Simulation summary

DFT-HSE06 gives ZrTiZnIn (P4mm) a frequency of the lowest Γ-point optical mode (negative values denote imaginary frequencies) of 108.0 cm^-1.
DFT-r2SCAN gives CuAgHgSnSe<sub>2</sub>Te<sub>2</sub> (C2) ((010) in-plane biaxial strain of +1.6%) a frequency of the lowest Γ-point optical mode (negative values denote imaginary frequencies) of 20.19 cm^-1.
PET-OMat-S (machine-learned potential) predicts that Rb2ZnCl4 (I4/mmm) has a frequency of the lowest Γ-point optical mode (negative values denote imaginary frequencies) of 18.81 cm^-1.
DFT-PBEsol gives YAuSe<sub>2</sub> (R-3m) a frequency of the lowest Γ-point optical mode (negative values denote imaginary frequencies) of 50.00 cm^-1, a direction-averaged optical dielectric constant of 7.025, an isotropically averaged refractive index n(λ → ∞) of 2.650 and a signed birefringence (n<sub>ε</sub> − n<sub>ω</sub>) of 0.497.